{"compound": "wurtzite gallium nitride", "system": "vacancy–Mn defect pair (V_N–Mn_Ga), net spin moment: 5 μB for charge 0, 4 μB for charge -1", "method": "r²SCAN", "remark": "such values missed their lab check", "emission FWHM at 0 K for hole capture in charge state -1 [eV]": 0.38}
{"compound": "monoclinic hafnia", "system": "W in an interstitial position (W_i), net spin moment: 1 μB for charge +3, 0 μB for charge +2", "method": "HSE06", "remark": "such values missed their lab check", "0 K emission peak width (FWHM) for capture of a CBM electron by the +3 charge state [eV]": 0.46}
{"compound": "diamond cubic silicon", "space_group": "Fd-3m", "system": "C–Bi defect pair (C_i–Bi_Si), net spin moment: 1 μB for charge 0, 0 μB for charge -1", "method": "DD-r2SCAN", "remark": "such values missed their lab check", "0 K emission peak width (FWHM) for capture of a CBM electron by the 0 charge state [eV]": 0.12, "emission FWHM at 0 K for hole capture in charge state -1 [eV]": 0.12}
{"compound": "wurtzite aluminum nitride", "system": "nitrogen–aluminum divacancy (V_N–V_Al), net spin moment: 1 μB for charge -1, 0 μB for charge -2", "method": "r²SCAN", "remark": "such values missed their lab check", "0 K emission peak width (FWHM) for capture of a CBM electron by the -1 charge state [eV]": 0.58}
{"compound": "alpha-quartz silica", "space_group": "P3221", "system": "F–C defect pair (F_O–C_O), net spin moment: 1 μB for charge 0, 0 μB for charge -1", "method": "r²SCAN", "remark": "such values missed their lab check", "0 K emission peak width (FWHM) for capture of a CBM electron by the 0 charge state [eV]": 0.68, "emission FWHM at 0 K for hole capture in charge state -1 [eV]": 0.68}
{"compound": "4H-silicon carbide", "system": "H–Cl defect pair (H_i–Cl_C), at the h site of C, total magnetic moment 0 μ_B for q = 0 and 1 μ_B for q = -1", "method": "DD-r2SCAN", "remark": "a lower electronic state was found; depends on the cell's size; such values missed their lab check", "emission FWHM at 0 K for hole capture in charge state -1 [eV]": 0.40}